Simulation summary

melt-quenched amorphous InGaZnO4 (quench rate 3 K/ps), In atom (bonded to 5 O at 2.05 to 2.27 Å), quenched, defect-free, sample ID 8; LAK on r2SCAN geometries (remark: such values missed their lab check, which had only other elements; a learned potential made the glass); C_Q (e²qQ/h) of ¹¹⁵In: 379 MHz